* a 5-atom Ag cluster on bare ZrN(100), lowest form found, unreacted with the surface: RPBE (remark: the same calculation in r2SCAN+rVV10 missed its lab check; a larger cell may hold a lower, longer shape) −E_form per atom of the adsorbed cluster, relative to isolated adatoms (positive = stable) 0.13 eV, energy required to detach a single atom from the cluster onto the bare surface as an isolated adatom 0.19 eV, formation energy per atom with respect to bulk metal 0.42 eV, average binding energy per atom of the supported cluster, free-atom reference (positive = bound) 1.60 eV, splitting energy into 3-atom + 2-atom adsorbed clusters 0.67 eV
* a 3-atom Zn cluster on Si(111), with one H on each top Si atom, lowest form found, unreacted with the surface: rev-vdW-DF2 (remark: the same calculation in r2SCAN+rVV10 missed its lab check) −E_form per atom of the adsorbed cluster, relative to isolated adatoms (positive = stable) 0.09 eV, energy required to detach a single atom from the cluster onto the bare surface as an isolated adatom 0.23 eV, formation energy per atom with respect to bulk metal 0.91 eV, average binding energy per atom of the supported cluster, free-atom reference (positive = bound) 0.20 eV
* a 2-atom Cu cluster on α-cristobalite SiO2(101) with 4.9 Cl per nm², lowest form found, unreacted with the surface: PBEsol (remark: the same calculation in r2SCAN+rVV10 missed its lab check) −E_form per atom of the adsorbed cluster, relative to isolated adatoms (positive = stable) 1.54 eV, energy required to detach a single atom from the cluster onto the bare surface as an isolated adatom 3.09 eV, formation energy per atom with respect to bulk metal 2.37 eV, average binding energy per atom of the supported cluster, free-atom reference (positive = bound) 1.71 eV
* Ir_5 on TiN(111):NH, with NH in all sites of the next N layer, lowest-energy geometry found, no chemical reaction with the support: RPBE (remark: the same calculation in r2SCAN+rVV10 missed its lab check; rests on an intact structure that is metastable against reacting with the surface; an idealized termination) −E_form per atom of the adsorbed cluster, relative to isolated adatoms (positive = stable) 1.44 eV, energy required to detach a single atom from the cluster onto the bare surface as an isolated adatom 2.52 eV, formation energy per atom with respect to bulk metal 2.73 eV, average binding energy per atom of the supported cluster, free-atom reference (positive = bound) 3.80 eV, splitting energy into 3-atom + 2-atom adsorbed clusters 3.32 eV
* Ru(0001)-supported Ni5 cluster, lowest-energy geometry found, no chemical reaction with the support: RPBE (remark: the same calculation in r2SCAN+rVV10 missed its lab check) −E_form per atom of the adsorbed cluster, relative to isolated adatoms (positive = stable) 0.28 eV, energy required to detach a single atom from the cluster onto the bare surface as an isolated adatom 0.53 eV, formation energy per atom with respect to bulk metal 0.25 eV, average binding energy per atom of the supported cluster, free-atom reference (positive = bound) 3.88 eV, splitting energy into 3-atom + 2-atom adsorbed clusters 0.64 eV
* 2-atom rhodium nucleus on the clean RuAl(110) surface, lowest-energy geometry found, no chemical reaction with the support: r2SCAN+rVV10 (remark: this method missed its lab check; the program warned about an electronic state; the slab's magnetism may be an artefact) −E_form per atom of the adsorbed cluster, relative to isolated adatoms (positive = stable) 0.22 eV, energy required to detach a single atom from the cluster onto the bare surface as an isolated adatom 0.43 eV, formation energy per atom with respect to bulk metal 0.75 eV, average binding energy per atom of the supported cluster, free-atom reference (positive = bound) 5.04 eV
* a 4-atom Rh cluster on bare NiAl(110), lowest form found, unreacted with the surface: r2SCAN+rVV10 (remark: this method missed its lab check; a larger cell may hold a lower, longer shape) −E_form per atom of the adsorbed cluster, relative to isolated adatoms (positive = stable) 0.33 eV, energy required to detach a single atom from the cluster onto the bare surface as an isolated adatom 0.40 eV, formation energy per atom with respect to bulk metal 0.85 eV, average binding energy per atom of the supported cluster, free-atom reference (positive = bound) 4.94 eV, splitting energy into 2-atom + 2-atom adsorbed clusters 0.64 eV
* supported Ru_2 cluster on W(110) with a half-monolayer (2×1) adlayer of O in 3-fold hollows, lowest-energy configuration found, surface reaction allowed: RPBE (remark: the same calculation in r2SCAN+rVV10 missed its lab check; it reacts with the surface, and a lower structure may well be missing) −E_form per atom of the adsorbed cluster, relative to isolated adatoms (positive = stable) 0.37 eV, formation energy per atom with respect to bulk metal 1.18 eV, average binding energy per atom of the supported cluster, free-atom reference (positive = bound) 4.80 eV
* Al2 cluster on defective freestanding 1L-MoS2, with 1 of every 16 top-face S atoms missing, lowest-energy geometry found, no chemical reaction with the support: r2SCAN+rVV10 (remark: this method missed its lab check; each separated part has a vacancy of its own; the flat form isn't level) −E_form per atom of the adsorbed cluster, relative to isolated adatoms (positive = stable) 0.13 eV, energy required to detach a single atom from the cluster onto the bare surface as an isolated adatom 0.26 eV
* Cu(111)-supported Au5 cluster, lowest-energy geometry found, no chemical reaction with the support: r2SCAN+rVV10 (remark: this method missed its lab check; a larger cell may hold a lower, longer shape) −E_form per atom of the adsorbed cluster, relative to isolated adatoms (positive = stable) 0.18 eV, energy required to detach a single atom from the cluster onto the bare surface as an isolated adatom 0.31 eV, formation energy per atom with respect to bulk metal 0.18 eV, average binding energy per atom of the supported cluster, free-atom reference (positive = bound) 3.64 eV, splitting energy into 3-atom + 2-atom adsorbed clusters 0.41 eV
* a 3-atom Ti cluster on bare MgO(100), lowest form found, unreacted with the surface: r2SCAN+rVV10 (remark: this method missed its lab check) −E_form per atom of the adsorbed cluster, relative to isolated adatoms (positive = stable) 0.95 eV, energy required to detach a single atom from the cluster onto the bare surface as an isolated adatom 1.61 eV, formation energy per atom with respect to bulk metal 2.39 eV, average binding energy per atom of the supported cluster, free-atom reference (positive = bound) 2.48 eV
* clean Ta-terminated θ-TaN(0001) surface with an adsorbed Cu_5 cluster, lowest-energy geometry found, no chemical reaction with the support: RPBE (remark: the same calculation in r2SCAN+rVV10 missed its lab check; a larger cell may hold a lower, longer shape) −E_form per atom of the adsorbed cluster, relative to isolated adatoms (positive = stable) 0.11 eV, energy required to detach a single atom from the cluster onto the bare surface as an isolated adatom 0.18 eV, formation energy per atom with respect to bulk metal -0.37 eV, average binding energy per atom of the supported cluster, free-atom reference (positive = bound) 3.41 eV, splitting energy into 3-atom + 2-atom adsorbed clusters 0.29 eV